SOGGA gives the (110) surface plane of Ti3Cu intermetallic (P4/mmm) (4.0 Å thick film) a mean density of states in a window of roughly ±0.2 eV centred on EF of 1.441 states/eV per atom.

hybrid DFT (HSE06) predicts that Mg12Zn2InGa3 intermetallic (P-6) has a theoretical band gap of 0.00 eV.

DFT (r2SCAN) predicts that the (100) surface plane of BaZn2AsSb (P4/nmm) (7.3 Å thick film) has a surface energy γ of 0.50 J m⁻².

hybrid DFT (HSE06) predicts that the (010) surface of CsK4H5 (C2/m) (8.1 Å film) has an EA of 0.71 eV.

DFT (PBEsol) predicts that the (10-10) surface plane of Nb4W3Mo2 intermetallic (P-3m1) (11.7 Å thick film) has a surface energy γ of 3.33 J m⁻².

HSE06+D3 gives Be3Se2S (C2/m) an average distance from Se to its 4 nearest neighbors of 2.234 Å and an average distance from S to its 4 nearest neighbors of 2.101 Å.

HISS gives the (001) surface of YRh4Ge2 (P42/mnm) (7.7 Å film) a vacuum work function of 4.44 eV.

hybrid DFT (HSE06) gives Mg3Pt2PdGa3 intermetallic (P-62m) a theoretical band gap of 0.00 eV.

WC gives a film with its surfaces parallel to the (110) planes of magnesium carbide MgC2 (≈14-Å-thick layer) an ionization energy of 6.39 eV.

GAM predicts that the (001) surface plane of beryllium thallium bromide BeTlBr3 (C2/m) (10.8 Å thick film) has an EA of 2.78 eV.

SOGGA11 gives the indium copper iron selenide InCuFe2Se4 (I-42m) a maximum spin magnetic moment on a single atom of 3.057 μB.

DFT (r2SCAN) gives chlorine at the tellurium position (Cl_Te) (site 2 of 2) in Y8As3Te4S (R-3m) (doped with 12.5% chlorine) a mean density of states in a window of roughly ±0.4 eV centred on EF of 0.380 states/eV per atom.

hybrid DFT (HSE06) gives phosphorus at the magnesium position (P_Mg) in wurtzite MgTe (1/24 substitution) (remark: doubtful: it includes the strain energy of another functional's geometry) a substitution energy of 4.36 eV.

r²SCAN+D3(BJ)+SOC gives the (11-20) surface plane of HfAuZn4 intermetallic (P6/mmm) (6.4 Å thick film) (remark: doubtful: it includes the strain energy of another functional's geometry) a surface energy γ of 1.70 J m⁻².

DFT (r2SCAN) gives the (10-10) surface plane of Mn3Ga intermetallic (P6_3/mmc) (8.8 Å thick film) (remark: not the ground state; doubtful: the cells may be in different spin or electronic states, so their differences needn't come from the stated change) a magnetization M of 1.91 Bohr magnetons per atom.

DFT (r2SCAN) gives lead at the tin position (Pb_Sn) in palladium tin fluoride PdSnF6 (R-3) (1/4 substitution) a mean density of states in a window of roughly ±0.4 eV centred on EF of 0.384 states/eV per atom.

DFT (PBEsol) predicts that gallium at the germanium position (Ga_Ge) in L12 Ni3Ge (doped with 25% gallium) has a mean density of states in a window of roughly ±0.4 eV centred on EF of 0.862 states/eV per atom.

r²SCAN-L gives lead at the molybdenum position (Pb_Mo) in MoRu2Ni2 intermetallic (I4mm) (1/5 substitution) (remark: doubtful: it includes the strain energy of another functional's geometry) a substitution energy of 1.78 eV.

hybrid DFT (HSE06) predicts that the (110) surface plane of La2PdGa intermetallic (P4/mmm) (12.9 Å thick film) has a theoretical band gap of 0.00 eV.

r²SCAN+SOC predicts that the (10-11) surface plane of magnesium lanthanum arsenide Mg2LaAs2 (P-3m1) (10.0 Å thick film) (remark: doubtful: it includes the strain energy of another functional's geometry) has a surface energy γ of 1.05 J m⁻².

DFT (r2SCAN) gives a neutral vacant gallium site (Va_Ga) (site 3 of 4) in indium gallium aluminum arsenide InGa4Al2As7 (R3m) (42-atom cell, chemical potentials of the pure elements) (remark: doubtful) a defect formation enthalpy ΔHf of 3.81 eV.

rMS-RPBEl predicts that Ge substituting for Si (site 4 of 4) in Nb4IrPd3Si4 (Pm) (1 in 8) has a mean density of states in a window of roughly ±0.4 eV centred on EF of 0.518 states/eV per atom.

r²SCAN+rVV10 predicts that Mn substituting for Ti in Ti2Pt3Ni3 (Pmmm) (1 in 8) (remark: doubtful: it includes the strain energy of another functional's geometry) has a substitution energy of 0.94 eV.

hybrid DFT (HSE06) gives the (10-10) surface of Sr2Ni3 (P-3m1) (7.0 Å film) a magnetization M of 0.42 Bohr magnetons per atom.

DFT (PBEsol) gives the (110) surface plane of lanthanum hydride La2H5 (I4_1/amd) (5.8 Å thick film) a vacuum work function of 2.06 eV.

N12-SX gives the (010) surface plane of MgMnBi2S4Cl2 (C2/m) (7.7 Å thick film) (remark: not the ground state) a maximum spin magnetic moment on a single atom of 4.365 μB.

DFT (PBEsol) gives Nb15ReRh16 intermetallic (I4/mmm) a mean density of states in a window of roughly ±0.4 eV centred on EF of 0.798 states/eV per atom.

WC predicts that the (001) surface plane of Fe4Zn3 intermetallic (I4/mmm) (10.0 Å thick film) has a mean density of states in a window of roughly ±0.2 eV centred on EF of 0.770 states/eV per atom, a DOS spin polarization near EF of 9.97 % and a maximum spin magnetic moment on a single atom of 2.212 μB.

hybrid DFT (HSE06) predicts that CuGe2P3 (Imm2) (remark: doubtful) has a theoretical Eg (direct) of 0.612 eV. Measurements on CuGe2P3 (E1, F-43m) find an optical gap of 0.9 eV (powder, 300 K, diffuse reflection).

hybrid DFT (HSE06) gives Cs2CaCl2I2 (I4/mmm) a harmonic mean of the directional hole effective masses of 1.316 m₀.

r²SCAN+rVV10 gives a neutral vacant manganese site (Va_Mn) in manganese telluride MnTe2 (Cmcm) (supercell size: 24 atoms, chemical potential limit: Te-rich) a defect formation enthalpy ΔHf of 0.50 eV.

DFT (r2SCAN) gives WNi4 intermetallic (C2/m) an a-axis length of 8.034 Å, a b of 3.513 Å and a c lattice constant of 5.680 Å.